DFT results

[PET-OMAD-S (machine-learned potential)] SrCd6ZnAg3 intermetallic [Amm2], at 2 GPa: cell volume per atom = 20.7 Å³/atom
[MACE-MPA-0 (machine-learned potential)] CuAlTe2 [Ama2]: cell volume per atom = 28.2 Å³/atom
[GGA-PBEsol] La4CoBi2 intermetallic [P2_1/m]: cell volume per atom = 30.3 Å³/atom
[r²SCAN] Ga3Al4N3As4 [Imm2]: cell volume per atom = 16.9 Å³/atom
[r2SCAN+D3(BJ)] CS2 [Pbcn]: cell volume per atom = 26.3 Å³/atom
[HSEsol] WIn8 intermetallic [I4/mmm]: cell volume per atom = 22.6 Å³/atom
[rev-vdW-DF2] HfZrSe2Te2 [P-3m1], -0.5% biaxial strain in the (0001) plane: cell volume per atom = 27.4 Å³/atom
[MACE-MPA-0 (machine-learned potential)] Ag8Pb [I4/mmm]: cell volume per atom = 19.2 Å³/atom